Computed values

[r²SCAN with semicore states] indium zinc oxide (amorphous, 5 In per 1 Zn), In atom (bonded to 6 O at 2.12 to 2.29 Å), pristine, quenched model 4 (remark: such values missed their lab check, which had only other elements; a learned potential made the glass): quadrupole coupling C_Q of ¹¹⁵In = 173 MHz